{"formula": "the reaction Rh(MeCp)(chd)* → Rh(cyclo[CH2CHCHCHCHCH])(MeCp)* + H* on Rh(111) precovered with 1.3 (MeCp) per nm²", "case": "1.57 nm² cell, chd: 1,3-cyclohexadiene", "xc": "harmonic transition-state theory on r2SCAN+rVV10//rev-vdW-DF2", "remark": "the same calculation in rev-vdW-DF2 missed its lab check on clean surfaces' barriers; the slab's lower magnetic state isn't used; may be too fast, as any rise to the separated fragments isn't counted", "log10 of the forward rate coefficient in s⁻¹ at 200 °C": 6.9, "log10 of the forward rate coefficient in s⁻¹ at 300 °C": 7.9, "log10 of the forward rate coefficient in s⁻¹ at 400 °C": 8.6}
{"formula": "Si(110) slab with H atoms on the remaining surface sites", "case": "band of the wag of SiH2 bonded to Cl and Ge (one mode per cell) at the reacting site after the step SiH2Cl2(g) → SiH2Cl* + Cl* (at two bonded surface atoms (bare Si and bare Ge)), 1.3 nm² cell", "xc": "r2SCAN+rVV10", "remark": "the product may have lower forms", "harmonic wavenumber [1/cm]": 807, "harmonic wavenumber after deuteration (H → D) [1/cm]": 601}